First-principles data

## BiAlKH (P3m1)
r2SCANh results
theoretical band gap: 1.57 eV

## La2CoAg3Si4 (C222)
r2SCAN results
remark: not the ground state
theoretical band gap: 0.00 eV

## RbBrF2 (P63/mmc), (0001) biaxial strain, ε = +1%
revTPSS results
theoretical band gap: 3.20 eV

## CdSr2Si (Amm2), cell parameters taken from Sr2InSi
HSEsol results
theoretical band gap: 0.00 eV